Simulation summary

ordered CuAlTe1.5Se0.5 [#5], (11-1) surface plane by DFT-r2SCAN → surface energy 0.4 J/m^2
bismuth disulfide [#12] by r2SCAN+rVV10 → magnetic moment 0.0 μB per atom
NaSbTe2 [#166] by HSE06+D3 → high-frequency dielectric constant 14.42, lowest zone-centre optical mode frequency 71 cm⁻¹, wavenumber of the highest vibrational mode at the Brillouin zone center with TO–LO splitting 198 cm⁻¹
MgSc2S3 [#139] by DFT-r2SCAN → E_f -1.9 eV per atom
LiTaSe3 [#5] by r2SCAN+rVV10 → bulk modulus 31 GPa
indium disilicate [#12], element: O, site: O2 by the Bethe-Salpeter equation for an X-ray absorption spectrum (on r2SCAN's bands) (remark: at one of O's 3 sites) → BSE absorption cross-section at the first O K-edge peak 1.21 Mb
α-PbO2-type germania [#60] by DFT-r2SCAN → magnetic moment 0.0 μB per atom
SrNb2O4 [#57] by r2SCANh (remark: without LO-TO splitting) → highest-frequency Γ mode without LO–TO splitting 715 cm⁻¹